{"formula": "trigonal Ag₂S₂Sr", "sg": "P-3m1", "xc": "GGA-PBEsol", "effective mass of electrons [mₑ]": 0.14}
{"formula": "MgCd4Te5", "sg": "I-4", "xc": "GGA-PBEsol", "effective mass of electrons [mₑ]": 0.08}
{"formula": "monoclinic ordered Si₀.₅Ge₀.₅O₂", "sg": "Cc", "case": "(001) plane strained biaxially by +0.8%", "xc": "r²SCAN-L", "strain energy [meV per atom]": -0.156, "average in-plane stress (tensile positive) [GPa]": 0.829}
{"formula": "tetragonal Mo₅W₂Zr", "sg": "I4/mmm", "xc": "EAM (force field)", "lowest zone-centre optic mode frequency (negative when imaginary) [cm⁻¹]": 131.2}
{"formula": "monoclinic CdMg₂Se₄Zn", "sg": "Cm", "case": "(010) plane strained biaxially by +1%", "xc": "GGA-PBEsol", "remark": "without LO-TO splitting", "highest optical phonon frequency at Γ [cm⁻¹]": 289}
{"formula": "AgScGeO4", "sg": "I-4", "case": "on the lattice of AgAlGeO4", "xc": "r²SCAN", "remark": "without LO-TO splitting", "highest optical phonon frequency at Γ [cm⁻¹]": 843}
{"formula": "orthorhombic Au₂CuMg₃", "sg": "Cmmm", "xc": "HSE", "electronic density of states near the Fermi level (within about 0.2 eV) [states/eV per atom]": 0.256}
{"formula": "trigonal C₂GeSi₂Sn", "sg": "P3m1", "xc": "HSE", "formation energy [eV per atom]": 0.51}
{"formula": "orthorhombic AlAuS₂", "sg": "Ibam", "xc": "rev-vdW-DF2", "mean atomic volume [A^3/atom]": 21.4}
{"formula": "Cu2SnSiO6", "sg": "Pmm2", "case": "+0.75% shear strain between [100] and [010]", "xc": "PET-OMat-S (machine-learned potential)", "remark": "not the ground state", "lowest zone-centre optic mode frequency (negative when imaginary) [cm⁻¹]": 27.51}
{"formula": "tetragonal Ba₂O₈Sr₄Zr", "sg": "I4/mmm", "xc": "SevenNet-0 (machine-learned potential)", "shear modulus (VRH average) [GPa]": 42.12, "Young's modulus E in the Hill approximation [GPa]": 108.1, "highest phonon frequency at q = 0 for the cell used in the calculation [cm⁻¹]": 542.8, "mixing energy relative to Sr₆ZrO₈ and Ba₆ZrO₈ in the Fm-3m structure [meV per atom]": 37.74, "Voigt-Reuss-Hill Poisson ratio ν_VRH": 0.283, "polycrystalline longitudinal sound velocity [km s⁻¹]": 5.340}
{"formula": "SrAl2S4", "sg": "I422", "case": "+1.6% biaxial strain in the (110) plane, other dimensions held", "xc": "r²SCAN+D3(BJ)", "static εr": 8.9}
{"formula": "BaSrZn2SiGa", "sg": "P3m1", "xc": "GGA-PBEsol", "remark": "doubtful", "direction-averaged Drude plasma frequency [eV]": 3.513, "intraband plasma energy for polarisation parallel to the basal plane [eV]": 4.229, "Drude ħω_p (c-axis component) [eV]": 1.122, "ρλ figure of merit for c-axis transport [10⁻¹⁶ Ω m²]": 68.96}
{"formula": "tetragonal AlYZr₂", "sg": "P4/mmm", "xc": "optPBE-vdW", "lowest zone-centre optic mode frequency (negative when imaginary) [cm⁻¹]": 132.2}
{"formula": "cubic Ag₄PdY", "sg": "F-43m", "xc": "r²SCAN", "ρ [g/cm3]": 9.208, "average nearest-neighbor distance [Å]": 2.862, "unit cell dimension a [Å]": 7.675, "mean Y-site bond distance (CN = 16) [Å]": 3.218}
{"formula": "monoclinic Br₃ClKNa₂Tl", "sg": "Pm", "xc": "PBEsol+D3(BJ)", "remark": "doubtful: it includes the strain energy of another functional's geometry", "mixing energy relative to KNa₂TlCl₄ and KNa₂TlBr₄ in the P2/m structure [meV per atom]": 4.344}